DFT results

formula, case, functional, remark, diffusion cross section at 100 eV [Å²], diffusion cross section at 300 eV [Å²], diffusion cross section at 1000 eV [Å²], diffusion cross section at 3000 eV [Å²]
isolated neutral Zn–Ba atom pair, "lowest electronic state found, classical scattering by the repulsive part of the potential, by centre-of-mass energy", scalar-relativistic CCSD(T), not checked against measurements, 4.68, 2.91, 1.64, 0.864